Calculated properties

Calculations on monoclinic Fe3Co6Ni4Pd2 in Cm with EAM (force field) (remark: doubtful) yield a mixing enthalpy with respect to R3m FeCo2Ni2 and R3m FeCo2Pd2 of 11.38 meV/atom.